Computed values

According to r2SCAN+rVV10, trisilylamine adsorbed on fluorinated anatase TiO2(101), with 5.2 terminal F and 5.2 bridging F per nm² (coverage 0.86 per nm², reacted: split into Si3NH7F (with F from the surface, on F) and H2 (unbound), 2 Si-H bonds opened and 1 H-H bond formed) (remark: not checked against measurements; electrons probably enter the slab's conduction band, so it's sensitive to the cell and method; other products may be lower) has a reactive adsorption energy from the gas (negative if exothermic) of -1.30 eV.